Within HSE12s, tetragonal Pt₅CuP in #123 is found to have a DOS within ~0.2 eV of E_F of 0.508 states/eV per atom.
D019 Ni₃In (at 8 GPa) was studied in HSE06, where its DOS within ~0.2 eV of E_F equals 0.369 states/eV per atom, its spin polarization near E_F equals -28.76 % and its highest spin moment of any atom equals 0.632 μ_B.
Within WC, monoclinic Ba₂Ag₂Zn₄GaPb in #5 is found to have a DOS within ~0.2 eV of E_F of 0.470 states/eV per atom.
Within r2SCAN, cubic Sc₂Ru₆B in #225 is found to have a DOS within ~0.2 eV of E_F of 1.219 states/eV per atom.
Zr4NbGa3 in I4/mmm was studied in SG4, where its DOS within ~0.2 eV of E_F equals 0.379 states/eV per atom.
Within LAK, rhombohedral MnBi₂FeO₆ in #148 is found to have a DOS within ~0.2 eV of E_F of 0.303 states/eV per atom, a spin polarization near E_F of -34.46 % and a highest spin moment of any atom of 3.698 μ_B.
Within r2SCAN, monoclinic YbPt₅ in #8 (-2% biaxial strain in the (001) plane) is found to have a DOS within ~0.2 eV of E_F of 0.769 states/eV per atom.
tetragonal In₄BiS₃ in #139 (at 1.5 GPa) was studied in BEEF-vdW, where its DOS within ~0.2 eV of E_F equals 0.365 states/eV per atom.